DFT results

Crystal & Space group & Theory & Debye temperature from elastic wave velocities [K] & lab value \\
\hline
CoSi$_2$ & No. 139 & PET-OMat-S (machine-learned potential) & 429.2 & CoSi2 (Fm-3m): Debye temperature = 510 K \\